Simulation summary

* pristine TiN(100), Hf(NO3)4 adsorbed, cell footprint 1.16 nm², gas pressure set to 10 Pa: transition-state theory on r²SCAN+rVV10 (remark: not checked against measurements; a lower, reacted state exists; the adsorbed molecule has a nearly broken bond) log10 of the fractional coverage of physisorbed or chemisorbed intact molecules in equilibrium with the gas at 250 °C, not counting reactions 0.0
* loss of one I atom from adsorbed Al(C$_{2}$H$_{5}$)I to the surface, forming Al(C$_{2}$H$_{5}$)* and I*, on Al-terminated Al$_{3}$Ta(110): RPBE//rev-vdW-DF2 (remark: the saddle has no imaginary mode on a rigid slab) E$_{a}$ from the adsorbed reactant 0.22 eV
* reaction MoH2Cp2* + O* → MoH2(cyclo[CCHCHCHCH])(Cp)* + OH* on Mo(110) precovered with 11.4 O per nm², slab area 1.75 × 10⁻¹⁴ cm² per cell: rev-vdW-DF2 (remark: this method missed its lab check on clean surfaces' barriers; the layer has a lower arrangement that the search missed; the layer rearranges into a higher form than its reference, and a lower one may exist; it binds differently on the clean surface; the clean surface's cell may differ in width) E$_{TS}$(covered) − E$_{TS}$(clean), both relative to the gas phase 3.33 eV
* GaN(10-10), with one F on each top Ga and one H on each top N, surface N atom (bonded to 4 Ga; 2.5 Å below the surface's top heavy atom; one of 6 alike): PBEsol ΔSCF on r²SCAN+rVV10 geometries (remark: its lab check passed, but had no case like this) N 1s XPS binding energy on the vacuum scale with single-line experimental calibration 403.99 eV, N 1s relative binding energy (substrate line set to zero) 0.16 eV
* monoclinic ZrO2 (P21/c), interstitial H next to interstitial H, in its lowest form at each charge: DD-r²SCAN (remark: not checked against measurements) V$_{rel}$ (q = 0) 3.5 Å^3, strain derivative of the formation energy in charge state 0 under tensile biaxial strain in the (001) plane -61 meV/%, formation energy change per unit tensile strain under [100] uniaxial stress, defect charge 0 -6 meV/%
* 4H-carborundum, tin–vacancy pair moving on the silicon sublattice, path: the lowest for long-range travel within one plane, charge -2: DFT-PBEsol (remark: a rival form or path lies close; the supercell may bias an open shell's anisotropy; not checked against measurements) minimum eigenvalue of ΔP$_{ij}$ = P$_{ij}$(saddle) − ⟨P$_{ij}$(ground state)⟩, averaged over orientations, P being the elastic dipole tensor (positive for expansion) -15.5 eV, intermediate principal value of the saddle-point elastic dipole tensor relative to the orientation-averaged ground state (positive = expansive) -3.4 eV, largest principal value of the saddle-point elastic dipole tensor relative to the orientationally averaged ground-state dipole tensor (positive for lattice expansion) 12.3 eV
* elemental ruthenium (P6$_{3}$/mmc, #194), isolated [10$\bar{1}$0] nanowire with a diameter of 0.86 nm, made, 20 atoms/cell: DFT-r2SCAN (remark: not checked against measurements; magnetic here, unlike the bulk, perhaps spuriously) energy per atom relative to the bulk crystal at 0 K 1.361 eV atom⁻¹, effective surface energy γ$_{eff}$ at 0 K (excess energy per nominal area) 3.45 J m⁻²
* gas-phase dissociative ionization e⁻ + GeMe3(OPh) → GeMe3 + OPh⁺ + 2 e⁻: ωB97M-V//ωB97X-D3(BJ) (remark: not checked against measurements) thermodynamic energy threshold E$_{thr}$ at 0 K 11.93 eV
* amorphous In-Zn mixed oxide with a molar In-to-Zn ratio of 1:2, O atom (bonded to 2 In and 2 Zn; 3.42 Å from the defect) at interstitial H (charge -1; as a hydroxyl; nearest metals Zn at 2.3 Å, Zn at 2.4 Å, Zn at 2.5 Å, In at 2.8 Å and Zn at 3.0 Å): HSE06 on r²SCAN geometries (remark: such values missed their lab check; a learned potential made the glass; metals trap two of the electrons, and in HSE06 such forms are almost never as stable as charge +1) ¹⁷O QCC (C_Q) 2.58 MHz
* molybdenite (molybdenum(IV) sulfide) (P6$_{3}$/mmc, #194), interstitial arsenic atom (As$_\text{i}$): r²SCAN+rVV10 (remark: the spin is unsure; a lower state may be missing) number of unpaired electrons in the +3 charge state 0.0, number of unpaired electrons in the +2 charge state 1, number of unpaired electrons in the +1 charge state 2, number of unpaired electrons in the -1 charge state 0.0, local magnetic moment on the As atom in charge state +2, within its PAW sphere 0.26 μB, local magnetic moment on the As atom in charge state +1, within its PAW sphere 0.43 μB
* hafnium zirconate (Pc, #7), hydrogen–oxygen complex (H$_\text{i}$–O$_\text{i}$), ordered phase of the alloy, minimum-energy defect configuration at each q: DD-r²SCAN (remark: not checked against measurements) trap level E$_{t}$ − E$_{v}$ (+/−) 2.28 eV, shift per unit pressure of the (+1/-1) defect level measured from the valence band edge, E$_{T}$ − E$_{V}$ 5 meV/GPa, pressure coefficient of the (+1/-1) transition level relative to the conduction band, as depth below the CBM 9 meV/GPa
* sixth transition state in the aqueous cleavage of the Si-N bond of Si(NH2)2(OH)-NHSiH3 (a cluster model of silicon nitride) by HF, 3 further explicit waters, etchant at 1 mol/L, associative path; at this point: H transfer: B3LYP-D4/C-PCM length of the Si–N bond to the leaving group 1.976 Å, absolute value of the imaginary frequency 858 cm^-1
* sinoite (disilicon dinitride oxide), carbon–vacancy complex (C$_\text{N}$–Vac$_\text{O}$), charge +2, spin 1/2, about C1 symmetry, nucleus: O with 2 Si at 1.62 Å, 2.81 Å from the atom with the most spin: DD-PBE0 on HSE06 geometries Fermi contact hyperfine coupling a$_{iso}$ of ¹⁷O -5.75 MHz, oxygen-17 anisotropic hyperfine constant b, defined by A∥ = a + 2b -3.35 MHz, ¹⁷O quadrupolar coupling constant C$_{Q}$ -5.21 MHz, atomic spin population (Voronoi partitioning) 0.019 electrons
* gaseous W(NtBu)2(py)2Cl2, from the crystal with space group Pna21, 4 formula units per primitive cell: rev-vdW-DF2 permanent electric dipole moment (μ) 5.16 D, mean bond length ⟨d(W–Cl)⟩ 2.403 Å, mean bond length ⟨d(W–N)⟩ 2.110 Å
* wurtzite Al$_{0.75}$Sc$_{0.25}$N with 25% Ga on the cation sublattice, cell relaxed to zero stress, single Al$_{24}$Sc$_{12}$Ga$_{12}$N$_{48}$ SQS, all units switched together via the layered hexagonal phase: DFT (LDA) (remark: not checked against measurements) ΔE$_{sw}$ (switching barrier) 149.0 meV per formula unit, relative energy of the reversed state (initial state = 0, dopants not redistributed) 3.1 meV per formula unit
* Mg-Ge co-doped wurtzite GaN with 25% Mg and 25% Ge on the cation sites, σ = 0, monodomain, single SQS configuration, Ga$_{24}$Mg$_{12}$Ge$_{12}$N$_{48}$: DFT-PBEsol (remark: not checked against measurements) e33 piezoelectric coefficient 0.93 C m⁻², e31 piezoelectric coefficient -0.44 C m⁻², e15 piezoelectric coefficient -0.29 C m⁻², e$_{31}$,eff of a substrate-clamped thin film -0.70 C m⁻²